Computed values

When the reaction Hhfac* → hfac* + H* on Al/Cu-terminated θ-CuAl2(101) (Hhfac: hexafluoroacetylacetone (enol), hfac: hexafluoroacetylacetonate) is calculated with harmonic transition-state theory on rev-vdW-DF2 (remark: this method missed its lab check on barriers; the surface itself rearranges), the log10 of the forward rate coefficient in s⁻¹ at 200 °C is 6.9, the log10 of the forward rate coefficient in s⁻¹ at 300 °C is 7.9, the log10 of the forward rate coefficient in s⁻¹ at 400 °C is 8.6, the lg(k_rev/s⁻¹) at 300 °C, site-normalised, unit coverages is 2.3 and the reactive sticking coefficient at 300 °C (log10) is 0.0.
We ran HSE on the Ti–H complex (Ti_Hf–Hᵢ) in ordered Hf₀.₅Zr₀.₅O₂ [Pc] (polar orthorhombic phase, Hf and Zr in alternate (001) planes, charge -3, spin 1, about C1 symmetry, nucleus: Hf with 7 O at 2.06 to 2.23 Å, 3.47 Å from the atom with the most spin) and found that its N↑ − N↓ in the atom's Voronoi cell is 0.005 electrons and its d-orbital spin population in the atom's PAW sphere is 0.005 electrons.
When intact adsorbed AsH3 on amorphous HfO2 with 6.7 F per nm² (coverage 0.84 per nm²) is calculated with r2SCAN on r2SCAN+rVV10 geometries (remark: one small patch, and a learned potential made the glass; the surface is metastable, as it has a lower form; a bond of the surface opens), the ΔE_vac relative to the adsorbate-free surface is -0.50 eV.
We ran r²SCAN on gallium on the arsenic site near the HfO₂/GaAs(110) interface (1.1 Å into the GaAs from interface 1, the upper (110) face of GaAs against HfO2, at a site bonded to 3 Ga + 1 Hf, Fermi level at the VBM of GaAs, against α-Ga and grey As) (remark: one site in one model; not checked against measurements) and found that its formation energy for a defect charge of +2 is 2.55 eV, its formation energy for a defect charge of +1 is 1.96 eV and its formation energy for a defect charge of 0 is 1.60 eV.
When the reaction Zr* + 4 F* + 4 HI(g) → ZrI4(g) + 4 HF(g) at the added Zr atom (originally bonded to 6 F) on β-ZrF₄(100) with one additional formula unit of ZrF₄ (1.54 nm² cell) is calculated with ωB97M-V//r2SCAN+rVV10 (remark: r2SCAN+rVV10 missed its lab check on which materials etch), the overall ΔE per removed atom is 3.43 eV.
When cleavage along the (100) plane of nickel disilicide [Fm3̄m] (fluorite-type structure, cut between atomic planes 1.35 Å apart, with Si outermost on one side and Ni on the other) is calculated with r²SCAN, the cleavage stress σ at an opening of 0.15 Å (unrelaxed) is 14.1 GPa, the cleavage stress σ at an opening of 0.3 Å (unrelaxed) is 22.2 GPa, the cleavage stress σ at an opening of 0.45 Å (unrelaxed) is 26.0 GPa, the cleavage stress σ at an opening of 0.53 Å (unrelaxed) is 26.6 GPa, the cleavage stress σ at an opening of 0.6 Å (unrelaxed) is 26.1 GPa and the cleavage stress σ at an opening of 0.8 Å (unrelaxed) is 22.4 GPa.
We ran rev-vdW-DF2 on the band of the C-H stretch of CH bonded to two C and O (2 modes per cell) at the reacting site after the step O-SiMe3* + [AlMe2(OiPr)]2 → O-Al2Me3(OiPr)2* + SiMe4 (earlier: SiMe3(NMe2) binds at O-H and loses NMe2 as HNMe2) on α-cristobalite SiO2(101) with 4.9 single silanols per nm² (1.6 nm² cell) (remark: not checked against measurements; the product may have lower forms) and found that its absolute IR intensity A per cell (E-field perpendicular to the surface) is 7.0 km/mol.
We ran RPBE on a Si dangling bond (backed by three Si, a centre of the Pb family) near the interface of HfO₂/SiO₂ bilayer on Si(110) (0.6 Å into the Si from interface 4, the lower (110) face of Si against SiO2, total charge 0, reaction: Si• + H2 → Si-H + H) (remark: one path at one site in one model; the released atom ends up bonded, not free; the same calculation in HSE06 missed its lab check) and found that its activation energy of the forward reaction is 0.83 eV, its energy of the transition state relative to the final state is 0.53 eV and its energy change of the reaction (products minus reactants) is 0.30 eV.
When gaseous InOI (name: iodooxoindium) is calculated with G0W0@ωB97X-D3(BJ)//ωB97X-D3(BJ) (remark: not checked against measurements), the binding energy of the occupied level numbered 8 from the HOMO, degenerate sets counted once is 27.8 eV.
When the reaction Ta-N-H* + Si2Cl6 → Ta-N-Si(SiCl3)Cl2* + HCl (next cycle's ligand exchange; following N-H* + TaCl5 → N-TaCl4* + HCl and then N-TaCl4* + NH3 → N-TaCl3(NH2)* + HCl and then N-TaCl3(NH2)* + NH3 → N-TaCl2(NH2)2* + HCl and then N-TaCl2(NH2)2* + NH3 → N-TaCl(NH2)3* + HCl and then N-TaCl(NH2)3* + NH3 → N-Ta(NH2)4* + HCl; the grafted Ta is bonded to one NH of the surface; SiCl3 = trichlorosilyl) on β-Si₃N₄(0001) with respective NH₂ and NH surface densities of 6.0 and 6.0 nm⁻² (1.50 nm² cell) is calculated with HSE06-D3(BJ)//r2SCAN+rVV10, the theoretical thin-slab band gap with surface states for the starting surface is 4.10 eV, the energy of the slab's highest occupied state with respect to vacuum prior to reaction is -4.96 eV and the vacuum-referenced LUMO level of the slab prior to the reaction is -0.86 eV.
When CdTe (F-43m) with As on 3.12% of the Te sites (4.5×10²⁰ cm⁻³) (periodic array of neutral dopants, at the undoped r2SCAN+rVV10 lattice, no spin-orbit coupling) is calculated with r²SCAN (remark: not checked against measurements), the band velocity at the Fermi surface normalized to the undoped band's (corrected for the dopant array's band folding) is 0.98, the spectral weight of the unfolded band at the Fermi surface is 87 %, the As band character at EF is 7.0 % and the projection of the pristine host band onto the atom the dopant replaces, at the Fermi surface is 2.6 %.
We ran r2SCAN+rVV10 on a shorted capacitor of polar (Pca21) Hf0.5Zr0.5O2 (001) on Ti-ended TiN(111) and under Nb-ended NbN(111) (8 cation planes thick, ordered alloy, rock-salt TiN and rock-salt NbN strained to fit the film, abrupt single-domain model, polarization counted from cubic fluorite, polarized toward the top interface, at the interface that the polarization points toward) (remark: not checked against measurements; an electrode reconstructed; the film reconstructed here) and found that its areal number density of film Hf to electrode N contacts is 1.3 per nm², its shortest Hf(film)–N(electrode) distance is 2.35 Å, its average length of interfacial contacts between Hf atoms of the film and N atoms of the electrode is 2.35 Å, its areal number density of film Hf to electrode Nb contacts is 12.6 per nm², its shortest Hf(film)–Nb(electrode) distance is 2.88 Å and its average length of interfacial contacts between Hf atoms of the film and Nb atoms of the electrode is 3.39 Å.
We ran PBEsol on rescaled r2SCAN geometries on a freestanding [111]-oriented nanowire, 0.74 nm in diameter, of Mo₃Al [Pm3̄n] (24 atoms per repeat, as Al6Mo18, 300 K, current along the wire) (remark: not checked against measurements; functionals differ widely on its moments) and found that its ballistic conductance at E − EF = -0.2 eV is 3.84 G₀, its ballistic conductance at E − EF = -0.1 eV is 3.90 G₀, its ballistic conductance at E − EF = +0.1 eV is 4.91 G₀ and its ballistic conductance at E − EF = +0.2 eV is 3.31 G₀.
When N₂H₄* → NH₂NH* + H* on Ru(0001) with 1.9 chd per nm² (1.59 nm² cell, chd: 1,3-cyclohexadiene) is calculated with optB88-vdW//rev-vdW-DF2 (remark: not checked against measurements), the energy of reaction with all species adsorbed separately is -0.70 eV.
When InAs (F-43m) with Al on 1.56% of the In sites (2.8×10²⁰ cm⁻³) (periodic array of neutral dopants, at the undoped r2SCAN+rVV10 lattice, site symmetry -43m) is calculated with r²SCAN (remark: not checked against measurements), the average Al nearest-neighbor distance is 2.486 Å, the Al offset from the regular lattice position is 0.00 Å and the average nearest-neighbor distance of the replaced atom in the undoped crystal is 2.634 Å.
We ran optB88-vdW//rev-vdW-DF2 on the reaction HCHO* → CH2* + O* on Mo(110) precovered with 2.3 (Cp) per nm² (1.75 nm² cell) (remark: the same calculation in rev-vdW-DF2 missed its lab check on clean surfaces' barriers) and found that its ETS − EIS, with the adsorbed reactant as initial state is 0.43 eV and its reverse activation energy relative to the separately adsorbed products is 2.11 eV.
When outward migration of atomic nitrogen at the silicon-terminated (101̄2) surface of NbSi₂ (the most weakly bound atom of an adsorbed layer of 9.8 N atoms/nm² (10 per cell), with the others left on the surface, from its most stable site 2.15 to 4.3 Å deep to that up to 2.15 Å deep) is calculated with r2SCAN+rVV10 on rescaled rev-vdW-DF2 geometries (remark: not checked against measurements; the layer reconstructs the surface, and other reconstructions may be lower; a lower minimum on the inner side makes the barrier from there higher; not the effective barrier, as the route passes a lower minimum that would trap the atom), the saddle-point energy relative to the initial site, ZPE not included is 0.73 eV.
When EtOH adsorbed on hydroxylated monoclinic ZrO2(001), with 7.5 bridging OH per nm² (coverage 0.93 per nm², intact) is calculated with r2SCAN+rVV10, the Q_Bader(adsorbate), net is 0.02 e and the vacuum-level change caused by the adsorbate is -0.58 eV.
We ran PBEsol ΔSCF on r2SCAN+rVV10 geometries on an F atom (bonded to Ta of the surface) of adsorbed atomic F on TaN(100) (cubic, clean, distorted) (coverage 0.65 per nm²) (remark: its lab check passed, but had no case like this; the thin slab distorts; the surface is metastable, as it has a lower form; the slab is probably too thin, so it may be 0.4 eV off) and found that its F 1s core-level binding energy relative to EF (calibrated against one experimental peak) is 684.31 eV.
We ran r2SCAN+rVV10 on ferroelectric orthorhombic (Pca2_1) HfO₂ with 3.12% uncompensated oxygen vacancies (per O site) ((001) film at +2% biaxial strain, Hf32O62 cell, uniform polarization reversal with oxygen crossing the cation planes, through Pbcm) (remark: this method missed its lab check; real films switch at far lower fields) and found that its intrinsic switching field from the maximum slope of the energy path, forward is 14.8 MV/cm and its intrinsic coercive field from max. dE/dP along the path, backward switching is 14.8 MV/cm.
When Ar trapped at a vacancy of O in IrO2 [P42/mnm] (Ar next to 3 Ir and 6 O) is calculated with r²SCAN, the lowest of the three local vibrational mode energies of Ar (host atoms fixed) is 15 meV, the Ar vibrational energy ħω (middle of three modes, frozen host lattice) is 40 meV and the energy of the highest of the three local vibrational modes of Ar in a frozen host lattice is 54 meV.
When a Ge vacancy near the interface of HfO₂/SiO₂ on Si₀.₅Ge₀.₅(001) pseudomorphically strained to Si (1.7 Å into the Si0.5Ge0.5 from interface 1, the upper (001) face of Si0.5Ge0.5 against SiO2, at a site bonded to 4 Si) is calculated with HISS (remark: one site in one model; one charge is only metastable; the defect moves or rebonds away from this site; includes a wider rearrangement of the stack; not converged with the cell's size; the same calculation in HSE06 missed its lab check), the (+1/0) charge transition level above the VBM of Si₀.₅Ge₀.₅ is -0.48 eV.
We ran LAK on r2SCAN geometries on Mo-doped MgZnO₂ (Pmc2₁) with 3.12% of the Mg sites replaced by Mo (6.6×10²⁰ cm⁻³) (ordered alloy, periodic array of neutral dopants, at the undoped r2SCAN lattice, site symmetry 1, no spin-orbit coupling) (remark: not checked against measurements; another form is close in energy, and other methods may prefer it) and found that its height of the Fermi level above the conduction band bottom for rigid-band doping of the pure crystal to the same free-electron density is 0.740 eV and its D(EF) for rigid bands of the pure host at matched electron density is 1.6e+21 per eV per cm³.
When Bi migration by the vacancy mechanism in Ir [Fm-3m] (on Ir's site, paired with a vacancy of Ir) is calculated with r²SCAN (remark: this method missed its lab check on differences between solutes), the Ea for diffusion, equilibrium cv is 3.47 eV and the diffusion activation energy at constant vacancy concentration is 1.82 eV.
We ran DD-PBE0 on HSE06 geometries on N on O's site next to Zn on Ga's site in beta-Ga2O3 [C2/m] (charge +3, spin 1/2, on the Ga site with 4 O at a mean 1.84 Å and the O site with 3 Ga at a mean 1.91 Å, about Cs symmetry, nucleus: O with 3 Ga at 1.78 to 1.99 Å, 4.22 Å from the atom with the most spin, mean of 2 alike) and found that its isotropic ¹⁷O hyperfine constant A_iso is -2.32 MHz, its ¹⁷O dipolar hyperfine coupling T (A∥ = a_iso + 2T) is -1.01 MHz, its nuclear quadrupole coupling constant of ¹⁷O is 6.80 MHz and its N↑ − N↓ in the atom's Voronoi cell is 0.005 electrons.
When Ru on Ga's site in wurtzite GaN [P63mc] (charge 0, spin 1/2, about Cs symmetry, nucleus: Ga with 4 N at 1.95 to 1.96 Å, 3.24 Å from the atom with the most spin, mean of 2 alike) is calculated with HSE, the ⁶⁹Ga quadrupolar coupling constant CQ is 4.53 MHz, the asymmetry of the EFG tensor is 0.19, the N↑ − N↓ in the atom's Voronoi cell is 0.005 electrons, the s-projected spin magnetization within the atom's PAW sphere is 0.002 electrons and the l = 1 component of the spin population in the atom's PAW sphere is 0.003 electrons.
When the etch step *Ga + *AsH2 + HBr(g) → *Ga-Br + AsH3(g) (HBr turning AsH2 into AsH3; once the site has reacted with 2 HBr) on bare (110) surface of GaAs (1.35 nm² cell) is calculated with r2SCAN+rVV10, the vibrational zero-point correction to ΔE‡ with respect to the pre-reaction adsorption complex is -0.03 eV, the ΔE_ZPE of the transition state vs. separated reactants is -0.01 eV, the zero-point energy correction to the adsorption energy prior to reaction is 0.02 eV and the ZPE correction to the reaction energy (separated reactants → separated products) is 0.02 eV.
We ran HSE on polar orthorhombic (Pca21) Hf0.75Zr0.25O2 with Ga on 12.5% of the cation sites and compensating vacancies on 3.12% of the O sites (stress-free, one quasi-random Hf21Zr7Ga4O62 cell) (remark: not checked against measurements; the polar phase is strongly distorted) and found that its theoretical band gap (counting any defect levels) is 5.56 eV.
When the gas-phase dissociation NiMe2(cod) → NiMe(cod) + CH3 (cod: 1,5-cyclooctadiene) is calculated with PBE0-D3(BJ)//ωB97X-D3(BJ) (remark: not checked against measurements), the bond dissociation energy at 0 K is 1.65 eV.
We ran r2SCAN-D4//ωB97X-D3(BJ) on the gas-phase ligand exchange TiBr4 + In(CH3)3 → Ti(CH3)Br3 + In(CH3)2Br (remark: not checked against measurements; part of the path wasn't followed, so the barrier may be higher) and found that its activation enthalpy ΔH‡ at 298 K relative to separated reactants (singlet pathway) is 4.2 kJ/mol.
We ran r²SCAN on Ni migration by the interstitial mechanism in MoC [P-6m2] and found that its Q_Bader(Ni), lowest-energy state is -0.18 e, its magnetic moment of Ni in the lowest-energy state is 0 μ_B, its defect relaxation volume in the ground state is 13.1 Å^3, its minimum Ni-C distance in the ground state is 1.83 Å and its minimum Ni-Mo distance in the ground state is 2.32 Å.
We ran rev-vdW-DF2 on the dissociation of Al(CH₃CH(CH₂)CH₃)2(acac)* into Al(CH₃CH(CH₂)CH₃)(acac)* and CH₃CH(CH₂)CH₃* on Al/Ru-terminated RuAl(110) (acac: acetylacetonate) (remark: this method missed its lab check) and found that its ETS − EIS, with the adsorbed reactant as initial state is 0.60 eV and its transition-state energy relative to the gas-phase reactant is -1.87 eV.